r²SCAN+SOC predicts that a (112̄0) slab of Hf₂ZrC₂N (P3̄m1, No. 164) (9.8 Å film) (remark: doubtful: it includes the strain energy of another functional's geometry) has a surface energy of 3.49 J/m².
vdW-DF predicts that CoIrCu₄In₆ (C2/m, No. 12) (remark: doubtful: it includes the strain energy of another functional's geometry) has an energy of mixing from CoCu2In3 and IrCu2In3 in the P-3m1 structure of 0.218 meV/atom.